- tetragonal RuZnSn4 [I4/mcm, No. 140], Ag-for-Ru substitution, sublattice concentration 1/4: BEEF-vdW (remark: doubtful: it includes the strain energy of another functional's geometry) energy of substitution 1.7 eV
- hexagonal V4N2PAs [P-6m2, No. 187], Cl-for-N substitution, sublattice concentration 1/8: r2SCAN meta-GGA energy of substitution 2.5 eV
- Mg2YAu [F-43m], Sc substituting for Y, 1 in 8: MACE-MPA-0 (machine-learned potential) energy of substitution 0.1 eV
- beta-CaB2H8 [P4_2/m, No. 84], Mg-for-Ca substitution, sublattice concentration 1/4: MACE-MPA-0 (machine-learned potential) energy of substitution 2.1 eV